silanol-terminated SiO2 (α-cristobalite, (101) face) with 4.9 single ≡Si–OH sites per nm², surface O atom (bonded to Si, and to Mg of the adsorbate; 0.3 Å below the adsorbate-free surface's top heavy atom) beside the adsorbed product of the step O-Mg(C5H5)* + NH3 → O-Mg(NH2)* + CpH (earlier: MgCp2 binds at O-H and loses Cp as CpH), adsorbate coverage of 0.61 per nm² by r2SCAN ΔSCF on r2SCAN+rVV10 geometries (remark: its lab check passed, but had no case like this; the product may have lower forms) -> O 1s binding energy (referenced to the vacuum level of the adsorbate-free surface, calibrated to one measured line) 536.35 eV, XPS chemical shift of O 1s from the substrate component -1.62 eV, initial-state O 1s chemical shift referenced to the substrate signal -1.40 eV, final-state (screening) contribution to the O 1s binding energy shift from the substrate line -0.22 eV
hydroxylated α-Al2O3(0001), with 5.1 terminal OH and 5.1 bridging OH per nm², surface O atom (bonded to 3 Al; 2.4 Å below the surface's top heavy atom; one of 14 alike) by r2SCAN ΔSCF on r2SCAN+rVV10 geometries -> O 1s core-electron binding energy (CEBE) relative to vacuum after calibration to a single measured line 536.26 eV, XPS chemical shift of O 1s from the substrate component -0.26 eV, initial-state O 1s chemical shift referenced to the substrate signal -0.58 eV, final-state (screening) contribution to the O 1s binding energy shift from the substrate line 0.32 eV